{"formula": "gas-phase dissociative electron attachment e⁻ + InCl2(OMe) → InCl(OMe) + Cl⁻", "xc": "PBE0-D3(BJ)//ωB97X-D3(BJ)", "remark": "not checked against measurements", "thermochemical onset at 0 K [eV]": 0.09}
{"formula": "gas-phase dissociative ionization e⁻ + Si(NMe2) → Si + NMe2⁺ + 2 e⁻", "xc": "CCSD(T)//ωB97X-D3(BJ)", "remark": "not checked against measurements; a ground state's spin is unsure; the ion is taken intact, though it has a lower isomer", "thermochemical onset at 0 K [eV]": 12.89}
{"formula": "SbCl2⁺ + Br + 2e⁻ channel in electron ionization of gaseous SbCl2Br", "xc": "PBE0-D3(BJ)//ωB97X-D3(BJ)", "remark": "not checked against measurements", "thermochemical onset at 0 K [eV]": 11.15}
{"formula": "the gas-phase dissociative ionization e⁻ + GeMe(OH) → Ge(OH) + CH3⁺ + 2 e⁻", "xc": "PBE0-D3(BJ)//ωB97X-D3(BJ)", "remark": "not checked against measurements", "thermochemical onset at 0 K [eV]": 12.71}
{"formula": "gas-phase ion-pair formation e⁻ + MoCp2H → MoCpH⁺ + Cp⁻ + e⁻", "xc": "r²SCAN-D4//ωB97X-D3(BJ)", "remark": "not checked against measurements", "thermochemical onset at 0 K [eV]": 9.39}
{"formula": "dipolar dissociation (DD) channel e⁻ + TaOF → F⁻ + [TaO]⁺ + e⁻ (gas phase)", "xc": "ωB97M-V//ωB97X-D3(BJ)", "remark": "not checked against measurements; spin-contaminated", "thermochemical onset at 0 K [eV]": 10.64}
{"formula": "the gas-phase dissociative ionization e⁻ + RhCp(C2Me2)(CO) → RhCp(CO)⁺ + MeC≡CMe + 2 e⁻", "case": "C2Me2: 2-butyne", "xc": "B2GP-PLYP-D3(BJ)//ωB97X-D3(BJ)", "remark": "not checked against measurements", "thermochemical onset at 0 K [eV]": 8.96}
{"formula": "gas-phase dissociative electron attachment e⁻ + SiH2(NEt2)2 → SiH(NEt2)2⁻ + H", "xc": "B2GP-PLYP-D3(BJ)//ωB97X-D3(BJ)", "remark": "not checked against measurements", "thermochemical onset at 0 K [eV]": 2.87}
{"formula": "gas-phase dissociative ionization e⁻ + HfCp(NH2) → HfCp + NH2⁺ + 2 e⁻", "xc": "PBE0-D3(BJ)//ωB97X-D3(BJ)", "remark": "not checked against measurements", "thermochemical onset at 0 K [eV]": 15.51}
{"formula": "MoO2⁺ + F + 2e⁻ channel in electron ionization of gaseous MoO2F", "xc": "r²SCAN-D4//ωB97X-D3(BJ)", "remark": "not checked against measurements", "thermochemical onset at 0 K [eV]": 14.59}
{"formula": "Br-loss channel forming TaCl⁻ in DEA to gaseous TaClBr", "xc": "r²SCAN-D4//ωB97X-D3(BJ)", "remark": "not checked against measurements; includes a large, rough spin-orbit shift; a ground state's spin is unsure", "thermochemical onset at 0 K [eV]": 3.53}
{"formula": "gas-phase dissociative ionization e⁻ + InCl2(OMe) → InCl(OMe) + Cl⁺ + 2 e⁻", "xc": "CCSD(T)//ωB97X-D3(BJ)", "remark": "not checked against measurements", "thermochemical onset at 0 K [eV]": 16.63}
{"formula": "the gas-phase dissociative ionization e⁻ + SiCl2(OSiH3) → SiCl2 + SiH3O⁺ (rearranged) + 2 e⁻", "xc": "B2GP-PLYP-D3(BJ)//ωB97X-D3(BJ)", "remark": "not checked against measurements", "thermochemical onset at 0 K [eV]": 10.02}
{"formula": "the gas-phase dissociative electron attachment e⁻ + ScCl3(OMe2) → ScCl2(OMe2)⁻ + Cl", "xc": "PBE0-D3(BJ)//ωB97X-D3(BJ)", "remark": "not checked against measurements; a ground state's spin is unsure", "thermochemical onset at 0 K [eV]": 4.97}
{"formula": "the gas-phase dissociative ionization e⁻ + GeH2Br → GeHBr⁺ + H + 2 e⁻", "xc": "ωB97M-V//ωB97X-D3(BJ)", "remark": "not checked against measurements", "thermochemical onset at 0 K [eV]": 11.05}
{"formula": "gas-phase dissociative electron attachment e⁻ + InH2Me → InH2⁻ + CH3", "xc": "ωB97M-V//ωB97X-D3(BJ)", "remark": "not checked against measurements", "thermochemical onset at 0 K [eV]": 1.40}
{"formula": "the gas-phase ion-pair formation e⁻ + SiMe(NC4H8) → SiMe⁻ + NC4H8⁺ (rearranged) + e⁻", "case": "ligand: pyrrolidino", "xc": "CCSD(T)//ωB97X-D3(BJ)", "remark": "not checked against measurements", "thermochemical onset at 0 K [eV]": 8.43}
{"formula": "gas-phase dissociative electron attachment e⁻ + GaCl(NMe3) → Ga(NMe3) + Cl⁻", "xc": "PBE0-D3(BJ)//ωB97X-D3(BJ)", "remark": "not checked against measurements", "thermochemical onset at 0 K [eV]": 1.25}
{"formula": "dissociative attachment process e + Zn(GeH3)Cl → Cl⁻ + Zn(GeH3) in the gas phase", "xc": "B2GP-PLYP-D3(BJ)//ωB97X-D3(BJ)", "remark": "not checked against measurements", "thermochemical onset at 0 K [eV]": 0.97}
{"formula": "gas-phase dissociative electron attachment e⁻ + SiMe2(OiPr) → SiMe(OiPr)⁻ + CH3", "xc": "ωB97M-V//ωB97X-D3(BJ)", "remark": "not checked against measurements", "thermochemical onset at 0 K [eV]": 2.07}
{"formula": "gas-phase ion-pair formation e⁻ + HfCpH2 → HfH2⁺ + Cp⁻ + e⁻", "xc": "B2GP-PLYP-D3(BJ)//ωB97X-D3(BJ)", "remark": "not checked against measurements", "thermochemical onset at 0 K [eV]": 10.10}
{"formula": "gas-phase dissociative ionization e⁻ + GaMe2(NMe2) → GaMe(NMe2) + CH3⁺ + 2 e⁻", "xc": "ωB97M-V//ωB97X-D3(BJ)", "remark": "not checked against measurements", "thermochemical onset at 0 K [eV]": 13.04}
{"formula": "gas-phase dissociative ionization e⁻ + Rh(CO)(PMe3) → Rh(PMe3) + CO⁺ + 2 e⁻", "xc": "PBE0-D3(BJ)//ωB97X-D3(BJ)", "remark": "not checked against measurements", "thermochemical onset at 0 K [eV]": 15.88}
{"formula": "dipolar dissociation (DD) channel e⁻ + TaO2Cl → Cl⁻ + [TaO2]⁺ + e⁻ (gas phase)", "xc": "ωB97M-V//ωB97X-D3(BJ)", "remark": "not checked against measurements", "thermochemical onset at 0 K [eV]": 9.66}